Simulation summary

Calculations on H2 adsorbed on Ir(211) with detailed balance with unit sticking on r2SCAN+rVV10//rev-vdW-DF2 (remark: the same calculation in rev-vdW-DF2 missed its lab check on binding energies; some starts fell apart, so it may be short-lived) yield a log10(k_des/s⁻¹) at 200 °C of 11.5, a log10(k_des/s⁻¹) at 300 °C of 11.5 and a log10(k_des/s⁻¹) at 400 °C of 11.4.
With optB88-vdW//r2SCAN+rVV10, we obtain for an inhibitor layer of iodoethane (bound by EtI → C2H5* + I*) on a-HfO2 with a surface OH coverage of 6.7 per nm² (1.19 nm² periodic slab model) (remark: r2SCAN+rVV10 missed its lab check on layers' densities and losses; one patch of a glass that a learned potential made) a saturation coverage, until sites run out or further molecules gain over 0.5 eV less than the first of 1.7 molecules per nm².